Calculated properties

Task: estimate the r2SCAN result for WPd6Au in P4/mmm.
Answer: shear modulus 78.0 GPa, elastic modulus (E) 207 GPa, Poisson ratio (ν) 0.33, ρ 13.9 g/cm3, bulk modulus −V(∂P/∂V) 200 GPa and elastic anisotropy index Aᵁ 0.33

Q: What does r2SCAN give for rhombohedral Ga2Au4ScY in R-3m?
A: The shear modulus is 12.6 GPa, the elastic modulus (E) is 36.3 GPa, the Poisson ratio (ν) is 0.44, the ρ is 11.7 g/cm3, the bulk modulus −V(∂P/∂V) is 102 GPa and the elastic anisotropy index Aᵁ is 2.2.

Q: What does r²SCAN+U give for Ruddlesden-Popper Fe2Sr3O6 in I4/mmm?
A: The shear modulus is 60.2 GPa, the elastic modulus (E) is 155 GPa, the Poisson ratio (ν) is 0.29, the ρ is 5.14 g/cm3, the bulk modulus −V(∂P/∂V) is 121 GPa and the elastic anisotropy index Aᵁ is 0.89.

Task: estimate the r²SCAN+U result for triclinic SnFeF6 in P-1.
Answer: shear modulus 20.3 GPa, elastic modulus (E) 46.9 GPa, Poisson ratio (ν) 0.16, ρ 4.36 g/cm3, bulk modulus −V(∂P/∂V) 18.4 GPa and elastic anisotropy index Aᵁ 3.4

Task: estimate the r2SCAN result for rhombohedral ZrCaN2 in R-3m.
Answer: shear modulus 133 GPa, elastic modulus (E) 319 GPa, Poisson ratio (ν) 0.20, ρ 4.98 g/cm3, bulk modulus −V(∂P/∂V) 175 GPa and elastic anisotropy index Aᵁ 0.07

Q: What does r2SCAN give for trigonal GaMoTaC in P-3m1?
A: The shear modulus is 108 GPa, the elastic modulus (E) is 277 GPa, the Poisson ratio (ν) is 0.28, the ρ is 10.9 g/cm3, the bulk modulus −V(∂P/∂V) is 207 GPa and the elastic anisotropy index Aᵁ is 0.58.

Q: What does r2SCAN give for monoclinic Ir2Ca2Si2C in C2/m?
A: The shear modulus is 64.2 GPa, the elastic modulus (E) is 162 GPa, the Poisson ratio (ν) is 0.26, the ρ is 7.34 g/cm3, the bulk modulus −V(∂P/∂V) is 111 GPa and the elastic anisotropy index Aᵁ is 0.25.

Q: What does r2SCAN give for tetragonal AlMnTi2 in P4/mmm?
A: The shear modulus is 82.7 GPa, the elastic modulus (E) is 210 GPa, the Poisson ratio (ν) is 0.27, the ρ is 5.10 g/cm3, the bulk modulus −V(∂P/∂V) is 153 GPa and the elastic anisotropy index Aᵁ is 0.30.